First-principles data

Q: What does PBEsol give for AlB2-type ZrB2?
A: The αK_T (PBEsol, 300 K) is 3.56 MPa/K and the PBEsol magnitude of the mean linear thermal expansivity at T = 300 K is 4.9 10⁻⁶/K.

Q: What does r²SCAN give for As2 Cu2 Sr1 in I4/mmm?
A: The formation energy from the elements is -0.4 eV atom⁻¹.

Task: estimate the HSE06, on the structure from r2SCAN+rVV10 result for BeF2 in P63mc.
Answer: optical dielectric constant ε∞ calculated with HSE06 1.54

Task: estimate the r²SCAN result for Br1 Cl1 Zr1 in C2/m.
Answer: electron effective mass 1.04 m_0

Q: What does r²SCAN give for H3 Li3 Pd1 in P4/mmm?
A: The formation energy from the elements is -0.5 eV atom⁻¹.

Task: estimate the r2SCAN, for the best-conducting or the mean polarisation result for Ni2P in Fm-3m (remark: above a zero of ε1 at 2.13 eV that is too damped to count).
Answer: energy of the first plasmon for the polarisation of highest conductivity or averaged over polarisations 21.64 eV

Task: estimate the r2SCANh result for Li2 Rh2 S1 Se3 in P3m1.
Answer: formation energy from the elements -1.0 eV atom⁻¹

Q: What does r2SCAN+rVV10 give for Ba2CaTeO6 in Fm-3m?
A: The density is 6.08 g/cc, the E_compound − E_competing phases is -99 meV per atom and the cohesive energy of the solid is 5.34 eV atom⁻¹.
Measurements on it find a density of 6.04 g/cm³ (perovskite-type, X-ray density).